Calculated properties

r2SCAN+rVV10, against HSE06's band edges predicts that Si_i in Mg4Se3S in R3m, No. 160 has a donor ionization energy of 1.44 eV, an acceptor level position above Ev of 2.82 eV and a deepest defect transition level, from the nearer of the VBM and CBM of 1.67 eV.

r2SCAN+rVV10 predicts that SrIn2As2 in P63/mmc, No. 194 has a net spin moment of 0.00 Bohr magnetons per atom.